Calculated properties

ZnSr2O2Cl2 [I4/mmm] was studied in r²SCAN, where its volumetric mass density equals 4.52 g/cm3, its E_hull (compound itself excluded from the hull) equals 11 meV/atom and its atomization energy per atom equals 4.47 eV atom⁻¹. The (105) facet of Ta2CN [I4_1/amd] was studied in r²SCAN, where its work function φ equals 3.48 eV. The (0001) surface of CsPa3O2N4 [P-3m1] was studied in r²SCAN, where its surface energy equals 0.40 J/m². The (011) surface of Zn15Hf16RuO48 [P1] was studied in r²SCAN (remark: perhaps lowered by a distortion), where its surface energy equals 1.64 J/m². S on Cl's site in K2PbSnBr2Cl4 [P21/c] was studied in the study of a defect (r²SCAN+rVV10, against HSE06's band edges, with one trapped carrier's self-interaction removed), where its ΔE_f of the defect at midgap under optimal growth conditions for its formation equals 0.03 eV. Within r²SCAN, Cu2IrLa4Si3HBr [R3m] is found to have a net magnetization of 0.03 μB per atom. ZrCl4 [P2_12_12] was studied in HSE, where its computed minimum direct band gap equals 4.45 eV. Within HSE, Al2Ba3P4 [Pnma] is found to have a computed minimum direct band gap of 2.02 eV and a computed energy gap including spin-orbit interaction of 2.01 eV. Within r²SCAN, the (001) facet of Al2LiKSi2 [P4/nmm] is found to have a surface energy of 0.09 J/m². The (001) facet of Hf9Li3N11 [P2/m] was studied in r²SCAN, where its work function φ equals 2.64 eV. InMg14LiSeS15 [Amm2] was studied in HSE, where its mean atomic volume equals 17.8 A^3/atom. Within HSE06+D3, InCuF6 [R-3] is found to have a computed band gap of 4.06 eV. Within r²SCAN, Ho14Si3As13 [P-6m2] is found to have a surface energy of the most stable facet and termination of 0.63 J/m², a work function of the most stable termination of the lowest-energy surface of 4.85 eV and a proportion of silicon on the lowest-energy crystal face as viewed from above of 86 %. The (011) facet of YNa3I2Br4 [P2_1/c] was studied in r²SCAN, where its surface energy equals 0.16 J/m². Within r²SCAN+rVV10, GdAg4Cu4In3Ga4TeSe15 [P1] is found to have a mean atomic volume of 24.6 A^3/atom. Within r²SCAN, V_O (q = 0) in InAlB2O6 [C2] (O-rich) is found to have an E_f of 4.93 eV.